Calculated properties

DFT (PBEsol) run on ordered InTe₀.₅Se₀.₂₅S₀.₂₅ (I-4m2, tetragonal), +4.5% biaxial strain in the (001) plane finished: cell length a = 6.240 angstrom, lattice parameter c = 11.49 angstrom, mass density = 6.127 g/cm3, ⟨dNN⟩ = 2.798 angstrom, shortest Te nearest-neighbour distance = 2.979 angstrom, longest Te bond length in the first coordination shell = 3.126 angstrom
PBE+U run on Ag₂BiCr₃O₈ (R-3m, rhombohedral) finished: cell length a = 6.167 angstrom, lattice parameter c = 16.43 angstrom
DFT (PBEsol) run on ordered Cd₀.₂₅Zn₀.₇₅Se₀.₇₅Te₀.₂₅ (Cm, monoclinic), -1.2% uniaxial strain along [010] finished: cell length a = 15.45 angstrom, lattice parameter b = 4.068 angstrom, lattice parameter c = 7.194 angstrom, mass density = 5.582 g/cm3, ⟨dNN⟩ = 2.500 angstrom, shortest Se nearest-neighbour distance = 2.458 angstrom
DFT (PBE) run on CN₄Ti₄V (R3m, rhombohedral) finished: cell length a = 2.996 angstrom, lattice parameter c = 36.66 angstrom, mass density = 5.426 g/cm3, ⟨dNN⟩ = 2.105 angstrom, shortest C nearest-neighbour distance = 2.071 angstrom, longest C bond length in the first coordination shell = 2.120 angstrom
r2SCAN meta-GGA run on SrPbHf2O6 (P4/mmm) finished: cell length a = 4.124 angstrom, lattice parameter c = 8.252 angstrom, mass density = 8.848 g/cm3, ⟨dNN⟩ = 2.229 angstrom
PBE+D3(BJ) run on ordered WSe₁.₅Te₀.₅ (Imm2, orthorhombic), -2.4% biaxial strain in the (010) plane finished: cell length a = 3.253 angstrom, lattice parameter b = 26.59 angstrom, lattice parameter c = 5.622 angstrom, mass density = 10.00 g/cm3, ⟨dNN⟩ = 2.555 angstrom, shortest Se nearest-neighbour distance = 2.522 angstrom
DFT (PBEsol) run on ordered Ba₀.₅Sr₀.₅TiO₃ (Cm, monoclinic), -2% biaxial strain in the (001) plane finished: cell length a = 5.467 angstrom, lattice parameter b = 5.458 angstrom, lattice parameter c = 8.095 angstrom, mass density = 5.729 g/cm3, ⟨dNN⟩ = 2.050 angstrom, shortest Sr nearest-neighbour distance = 2.656 angstrom
DFT (PBE) run on ordered HgS₀.₇₅Se₀.₂₅ (R-3m, rhombohedral), at 1.5 GPa finished: cell length a = 3.950 angstrom, lattice parameter c = 38.83 angstrom, mass density = 9.283 g/cm3, ⟨dNN⟩ = 2.781 angstrom, mean distance d_avg of the 6 nearest atoms from the Hg site = 2.796 angstrom